First-principles data

MS-B86bl predicts that intermetallic Hf3FeAl4 [P4/mmm] has an average volume per atom of 16.8 Å³ per atom.